DFT results

Task: estimate the r2SCAN result for a Pd4BaB(001) slab (space group Pnma) (thickness t = 11.9 Å).
Answer: near-Fermi-level density of states (DOS, window half-width ≈ 0.2 eV) 0.245 states/eV per atom

Task: estimate the r2SCAN result for CaK2Br4 (space group C2/m).
Answer: E_form -2.23 eV per atom

Task: estimate the GAM result for I substituting for Te in MgPd7Te2 (space group Fmmm) (1 in 6).
Answer: near-Fermi-level density of states (DOS, window half-width ≈ 0.4 eV) 0.489 states/eV per atom

Q: What does TM give for TmSeO3Cl (space group Pnma)?
A: The magnetic moment per atom is 0.33 Bohr magnetons per atom.

Q: What does r2SCAN give for a Pd10Mn(001) slab (space group C2/m) (thickness t = 17.7 Å)?
A: The near-Fermi-level density of states (DOS, window half-width ≈ 0.2 eV) is 1.081 states/eV per atom, the spin polarisation near the Fermi level is -38.33 % and the largest atomic spin magnetic moment is 4.267 μ_B.

Task: estimate the r2SCAN result for a thin film exposing the (100) face of CoZrHfAs (thickness ≈ 10 Å, indices referred to the ordered cell).
Answer: calculated band gap 0.00 eV

Q: What does PBEsol give for a neutral O vacancy (next to 2 Fe) in TaFe2Pb3O9 (space group P-3m1) (30-atom cell)?
A: The near-Fermi-level density of states (DOS, window half-width ≈ 0.4 eV) is 0.336 states/eV per atom, the spin polarisation near the Fermi level is -64.14 %, the total spin moment per cell is 14.45 μ_B and the largest atomic spin magnetic moment is 3.046 μ_B.

Task: estimate the HSE06 result for an Al4GaPAs4(100) slab (space group Imm2) (thickness t = 8.0 Å).
Answer: VBM depth below vacuum 5.87 eV

Task: estimate the PBEsol result for a thin film exposing the (110) face of Ni2PdFe2Mn (approx. thickness 7 Å, Co instead of the outermost Mn).
Answer: workfunction 4.70 eV

Q: What does PBEsol give for a thin film exposing the (001) face of Al2CoY (film thickness ~14 Å)?
A: The workfunction is 4.02 eV.

Q: What does r2SCAN give for a PaCs2F7(001) slab (space group C2/c) (thickness t = 7.0 Å)?
A: The mean NN distance is 2.328 Å, the z_max − z_min of the slab's atomic positions is 6.750 Å and the shortest interatomic distance d_min is 2.115 Å.

Task: estimate the r2SCAN result for a Fe5Si(110) slab (space group P4/mmm) (thickness t = 7.9 Å).
Answer: near-Fermi-level density of states (DOS, window half-width ≈ 0.2 eV) 0.657 states/eV per atom, spin polarisation near the Fermi level -40.77 % and largest atomic spin magnetic moment 3.006 μ_B

Q: What does PBEsol give for GaCuMn (space group P-62m)?
A: The calculated band gap is 0.00 eV.

Q: What does HSE06 give for the (11-20) surface of Hf2N2Se (space group P63/mmc) (7.2 Å film)?
A: The calculated Eg^dir is 2.466 eV.

Q: What does SOGGA11 give for Zr3S2Te4 (space group R3)?
A: The near-Fermi-level density of states (DOS, window half-width ≈ 0.4 eV) is 0.245 states/eV per atom.

Task: estimate the r2SCAN result for a LaSeCl(100) slab (space group Pnma) (thickness t = 7.5 Å).
Answer: γ_surf 0.71 J m-2

Task: estimate the LDA result for a KRbSe5(010) slab (space group Cm) (thickness t = 12.6 Å) (remark: doubtful: the cells may differ in a second way, such as a distortion that only some of them made, so their differences needn't come from the stated change).
Answer: EA 3.53 eV

Q: What does r2SCAN give for a neutral vacancy on the gallium sublattice in GaCsH4 (space group Pnma) (48 atoms per supercell, pure elements as reference)?
A: The formation energy is 2.21 eV.

Task: estimate the HSE06 result for the (010) surface of V2Se3 (space group P-1) (13.2 Å film) (remark: not the ground state; doubtful: this k-mesh is coarse for a metal).
Answer: EA 5.12 eV

Q: What does HSE03 give for AlB2-type HfB2?
A: The near-Fermi-level density of states (DOS, window half-width ≈ 0.4 eV) is 0.091 states/eV per atom.

Q: What does DSH give for a neutral N vacancy (next to 1 Al and 3 Ga) in Ga5AlN4P2 (space group P3) (36-atom cell) (remark: doubtful: the k-mesh, or the interpolation on it, may be too coarse)?
A: The total spin moment per cell is 0.250 μ_B and the largest atomic spin magnetic moment is 0.026 μ_B.

Task: estimate the r2SCAN+rVV10 result for Co substituting for Ni in Hf3NiSi3 (space group C2/m) (1 in 6) (remark: doubtful: it includes the strain energy of another functional's geometry).
Answer: energy of substitution 0.39 eV

Q: What does r2SCAN give for a neutral Al-on-Ti antisite in Ti6Ru7Al16 (space group Fm-3m) (29-atom cell)?
A: The near-Fermi-level density of states (DOS, window half-width ≈ 0.4 eV) is 0.467 states/eV per atom.

Q: What does GAM give for substitutional oxygen on the nitrogen site (site 5 of 8) in In3Sc4YN8 (space group Pm) (1-in-16 replacement) (remark: doubtful: it includes the strain energy of another functional's geometry)?
A: The energy of substitution is -2.67 eV.